First-principles data

| Formula | Symmetry | Method | Result |
|---|---|---|---|
| AlWSi | P3₂12 | r²SCAN | field gradient Vzz (Si) -1.95 ×10²¹ V/m²; field gradient's asymmetry (Si) 0.02 |
| InTi₆Si | P6̄m2 | r²SCAN | mean Bader basin volume (Ti) 14.0 Å³; mean Bader basin volume (In) 25.4 Å³; mean Bader basin volume (Si) 24.4 Å³ |
| RbPaBi2 | R-3m | r2SCAN+rVV10 | field gradient Vzz (Rb) -3.25 ×10²¹ V/m²; field gradient's asymmetry (Rb) 0.00; quadrupole coupling size (Rb) 10.5 MHz; highest NQR line (Rb) 5.25 MHz; field gradient Vzz (Pa) 11.4 ×10²¹ V/m²; field gradient's asymmetry (Pa) 0.00 |
| CsTe₂O₆ | R3̄m | r²SCAN | field gradient Vzz (Cs) -0.87 ×10²¹ V/m²; field gradient's asymmetry (Cs) 0.00; quadrupole coupling size (Cs) 0.072 MHz; highest NQR line (Cs) 0.015 MHz |
| Mo₅V₅Nb₂ | C2/m | r²SCAN | magnetisation 0.068 T; spin polarisation at Fermi level -15 % |
| Cs₂AgCmBr₆ | Fm3̄m | r2SCAN+rVV10 | distance to the next valence band of its spin 0.00 eV |
| Ca₂PO₃N | Pnma | r²SCAN | elastic constant (C44) 27.0 GPa; elastic constant (C55) 53.8 GPa; elastic constant (C66) 64.8 GPa |
| C₁₈H₁₅NO₄ | P1̄ | r2SCAN+rVV10 | electrons per atom (filled shells, N 2p) 3.6; band centre from the valence band top (filled shells, N 2p) -6.04 eV |
| Sn₄Rh₂Y₃ | C2/m | r²SCAN | states at the Fermi level 0.54 per eV per atom |
| Ag₃Sc₄ | I4/mmm | r²SCAN | absorption of a small sphere in water (400 to 700 nm) 21 μm²/μm³; absorption of a small sphere in water (700 to 1350 nm) 7.0 μm²/μm³ |
| NbHf₂Te | P4/mmm | r²SCAN | mean Bader charge (Hf) 0.79 e; mean Bader charge (Nb) -0.34 e; mean Bader charge (Te) -1.24 e |
| ScInP₂O₈ | I4̄m2 | HSE06 | calculated least direct gap 5.95 eV; calculated band gap with spin-orbit coupling 5.95 eV |